{"compound": "AlPSe2S2", "space_group": "P222", "method": "r2SCAN and r2SCAN+rVV10", "electronic permittivity": 4.28, "ionic permittivity": 1.13, "refractive index": 2.07, "birefringence": 0.127, "reflectance below the gap": 0.121, "electronic polarisability [Å³ per formula unit]": 20.2}
{"compound": "BiRhS", "space_group": "P213", "system": "at 300 K", "method": "r2SCAN", "cubic forces at classical thermal displacements percent of harmonic": 14, "four phonon percent of heat carrying phonons scattering": 5, "tunnelling percent of conductivity": 0.00}
{"compound": "Cu3TaTeSe3", "space_group": "R3m", "method": "r2SCAN", "rms displacement at 298 K (Se, c) [Å]": 0.104, "rms displacement at 298 K (Se, perpendicular to c) [Å]": 0.101}
{"compound": "Y3CuSiS7", "space_group": "P63", "method": "r2SCAN", "remark": "signs depend on the cell's orientation", "piezoelectric strain coefficient (d14) [pC/N]": -1.9, "piezoelectric strain coefficient (d15) [pC/N]": -6.9, "piezoelectric strain coefficient (d31) [pC/N]": -11.8, "piezoelectric strain coefficient (d33) [pC/N]": 30.7}
{"compound": "In2SnSe4", "space_group": "C2/m", "method": "r2SCAN+rVV10", "remark": "has imaginary modes; without LO-TO splitting", "highest zone-center phonon frequency [cm⁻¹]": 193}
{"compound": "eta-carbide W3Ni3C", "method": "r2SCAN", "mean phonon frequency (W) [cm-1]": 130, "mean phonon frequency (Ni) [cm-1]": 237, "mean phonon frequency (C) [cm-1]": 576}
{"compound": "WSe2", "space_group": "P-6m2", "method": "r2SCAN+SOC", "remark": "The undoped crystal's own electrons and holes change the coefficient by 10 μV/K or more up to 10¹⁸ per cm³ at 900 K, and the second set's often at heavier doping and lower temperature too. Those values hang on the gap, and on giving electrons and holes the same relaxation time. r2SCAN usually makes a gap too narrow. HSE06 gives these bands a gap of 1.42 eV", "undoped conductivity over relaxation time (600 K) [×10¹⁸ per Ω m s]": 0.00018, "undoped conductivity over relaxation time (900 K) [×10¹⁸ per Ω m s]": 0.013}
{"compound": "Ba2EuTaO6", "space_group": "R-3", "method": "r2SCAN and HSE06", "strongest infrared line [cm-1]": 503, "strongest infrared line's intensity [km/mol]": 2971, "total infrared intensity [km/mol]": 12233, "highest polar longitudinal frequency [cm-1]": 690}
{"compound": "Mn2FeCr3O8", "space_group": "R-3m", "system": "temperature: 300 K", "method": "r2SCAN+U", "cubic forces at classical thermal displacements percent of harmonic": 15, "four phonon percent of heat carrying phonons scattering": 5, "tunnelling percent of conductivity": 1}
{"compound": "In3AsP2", "space_group": "Cc", "system": "temperature: 300 K", "method": "r2SCAN+rVV10", "lattice thermal conductivity (a) [W/(m K)]": 34, "lattice thermal conductivity (b) [W/(m K)]": 30, "lattice thermal conductivity (c) [W/(m K)]": 33}
{"compound": "Mn2Ti3O8", "space_group": "C2/m", "method": "r2SCAN+U", "nearest neighbours (Ti–O) [Å]": 1.89, "nearest neighbours (Mn–O) [Å]": 2.14}
{"compound": "CaRuO3", "space_group": "P6322", "method": "PBEsol+U", "elastic constant (C11) [GPa]": 264, "elastic constant (C12) [GPa]": 67.1, "elastic constant (C13) [GPa]": 63.7, "elastic constant (C22) [GPa]": 151, "elastic constant (C23) [GPa]": 79.8, "elastic constant (C33) [GPa]": 149}
{"compound": "AlVO4", "space_group": "C2221", "system": "mobile holes (h⁺)", "method": "r2SCAN+SOC", "Seebeck coefficient at 300 K (doping 1e+18 per cm³) [μV/K]": 771, "Seebeck coefficient at 300 K (doping 1e+19 per cm³) [μV/K]": 572, "Seebeck coefficient at 300 K (doping 1e+20 per cm³) [μV/K]": 374, "Seebeck coefficient at 300 K (doping 1e+21 per cm³) [μV/K]": 177}
{"compound": "GaAl2Te3", "space_group": "C2/m", "method": "r2SCAN and r2SCAN+rVV10", "highest polar longitudinal frequency [cm-1]": 373}
{"compound": "ordered SnSe1.5S0.5", "space_group": "Pm", "system": "temperature: 600 K", "method": "r2SCAN+rVV10", "frequency below which heat is carried (50%) [cm-1]": 48, "frequency below which heat is carried (90%) [cm-1]": 104}
{"compound": "3R-MoS2", "space_group": "R3m", "method": "HSE06+SOC", "undoped Seebeck coefficient (a, 900 K) [μV/K]": -151, "undoped Seebeck coefficient (c, 900 K) [μV/K]": 331}